With DFT-HSE06, we obtain for K2NiF4-type Rb2MgF4 (I4/mmm) (uniaxially strained by +3% along [100]) (remark: without LO-TO splitting) a top zone-centre optical mode of 431 1/cm. Calculations on Pd4Cu2InSn (Cmmm) with DFT-HSE06 yield a computed VBM–CBM gap of 0.00 eV. With DFT-PBEsol, we obtain for In2HfBr2I4 (C2/m) (remark: without LO-TO splitting) a top zone-centre optical mode of 200 1/cm. With AM05, we obtain for Sc2LiCuO4 (R-3m) ((1+1) SL) (remark: doubtful: it includes the strain energy of another functional's geometry) a formation enthalpy of -2.57 eV/atom. Calculations on CsRbCd2P2 (P4mm) with DFT-PBEsol yield a volume of 27.8 Å³/atom. With DFT-PBEsol, we obtain for ZrV4W (F-43m) (remark: without LO-TO splitting) a top zone-centre optical mode of 353 1/cm. With DFT-r2SCAN, we obtain for RbKAu2S2 (Amm2) an average high-frequency dielectric constant of 4.234 and a zero-frequency electronic refractive index (directional average) of 2.058. With DFT-HSE06, we obtain for Ga2AlPSb2 (P3m1) (-1% biaxial strain in the (10-10) plane) a strain energy of 2.178 meV/atom and an average in-plane stress (tensile positive) of -1.354 GPa. Calculations on CoNi3Si8 (Pm-3m) (uniaxially strained by -0.75% along [110]) with BEEF-vdW yield a computed VBM–CBM gap of 0.00 eV. With r2SCAN+rVV10, we obtain for Pb4GeCSn2 (R3m) (remark: doubtful: it includes the strain energy of another functional's geometry) a formation enthalpy of 0.60 eV/atom. Calculations on Mg6In2N (Fm-3m) with DFT-r2SCAN (remark: doubtful) yield a DOS near E_F (about ±0.2 eV) of 0.359 states/eV per atom. With r2SCAN+rVV10, we obtain for SnGeS2 (Pm) a volume of 23.2 Å³/atom. With PET-OMat-S (machine-learned potential), we obtain for Co4ZrTaSi4 (Cmmm) a bulk modulus B_0 of 188 GPa. Calculations on TiRuCoGa (F-43m) with DFT (LDA) yield a DOS near E_F (about ±0.2 eV) of 0.133 states/eV per atom. With PET-OMat-S+D3(BJ) (machine-learned potential), we obtain for Hg3Al3S3I2Br (P31m) an arithmetic mean of the Voigt and Reuss shear moduli of 11.05 GPa, a polycrystalline Young's modulus (Hill) of 27.85 GPa, a largest normal-mode wavenumber at the simulation cell's Brillouin-zone center of 484.8 1/cm, an alloy formation enthalpy from the P3m1 parent compounds HgAlSBr and HgAlSI of -3.131 meV/atom, a Poisson's ratio from the Hill-averaged bulk and shear moduli of 0.261 and a longitudinal wave velocity of the polycrystalline aggregate of 2.515 km/s. Calculations on Cs2ZrBr3Cl3 (P1) with DFT-PBEsol (remark: doubtful) yield a reciprocal of the direction-averaged inverse hole effective mass of 1.607 m₀. Calculations on CsRbCaF4 (I4mm) with DFT (LDA) yield an average electron effective mass of 0.51 m₀. Calculations on AuAlTe2 (R-3m) with DFT-r2SCAN yield a lowest zone-center optical phonon frequency (negative if imaginary) of 48.41 1/cm, an average high-frequency dielectric constant of 8.991 and a zero-frequency electronic refractive index (directional average) of 2.998. With DFT (LDA), we obtain for Sc2ZrN3 (Immm) (uniaxially strained by -1% along [010]) a volume of 11.0 Å³/atom. Calculations on LaZrTaO6 (P42nm) with SevenNet-l3i5 (machine-learned potential) yield a lowest zone-center optical phonon frequency (negative if imaginary) of 28.35 1/cm. Calculations on AcLu3O6 (Cm) with DFT-r2SCAN yield a transverse sound velocity v_t of the polycrystalline aggregate of 2.214 km/s and a Debye temperature from elastic constants of 306.0 K. With HISS+SOC, we obtain for K2GaScO4 (P2/m) a lowest zone-center optical phonon frequency (negative if imaginary) of 121.6 1/cm. Calculations on KLaTi2O6 (C2/m) with DFT-PBEsol yield a lowest zone-center optical phonon frequency (negative if imaginary) of 37.79 1/cm, an average high-frequency dielectric constant of 3.759 and a zero-frequency electronic refractive index (directional average) of 1.939. With LAK, we obtain for fluorite-type platinum dialuminide (uniaxially strained by -3.6% along [001]) a DOS near E_F (about ±0.2 eV) of 0.376 states/eV per atom, an average v_F of 10.26 10⁵ m/s, a strain energy of 7.298 meV/atom and a uniaxial normal stress (compression negative) of -3.881 GPa.